Simulation summary

According to r²SCAN, wülfingite (ZnO$_{2}$H$_{2}$) has a hydrostatic pressure coefficient of the energy gap of 29.4 meV/GPa, a theoretical band gap volume deformation potential of -1.28 eV, a theoretical direct band gap deformation potential ∂E$_{g}$,dir/∂ln V of -1.28 eV and a B of 43.4 GPa.

According to r²SCAN, Mg3P2 (R-3c) has an EFG V$_{zz}$ (Mg) of 1.81 ×10²¹ V/m², a η$_{Q}$(Mg) of 0.18, a magnitude of the Mg quadrupole coupling constant of 8.70 MHz, a highest nuclear quadrupole resonance frequency of magnesium of 2.59 MHz, an EFG V$_{zz}$ (P) of -0.41 ×10²¹ V/m² and a η$_{Q}$(P) of 0.00.

At the r²SCAN+rVV10 level, Ga$_{2}$Na$_{2}$Te$_{3}$S (C2) shows a distance between the nearest gallium and sulfur atoms of 2.29 Å, a distance between the nearest gallium and tellurium atoms of 2.61 Å and a distance between the nearest sodium and sulfur atoms of 2.76 Å.

At the r²SCAN level, AlBa$_{2}$LiGe$_{2}$ (Ibam) shows a percentage of solar radiation absorbed by an opaque slab of 57 %, a visible light transmission (VLT) through a 10 nm film of 25 %, a hyperbolic bandwidth of 0.00 eV and an avg. Im ε$_{inter}$ for λ from 800 to 2500 nm of 7.0.